We ran r2SCAN+rVV10 on neutral Va_Ti in Ti2SiGeO8 (space group Immm, no. 71) (36 atoms/cell) (remark: doubtful: the moment doesn't fit the electron count, so bands are partly filled on this k-mesh) and found that its net spin magnetic moment per cell is 3.637 Bohr magnetons and its largest atomic spin magnetic moment is 0.621 Bohr magnetons.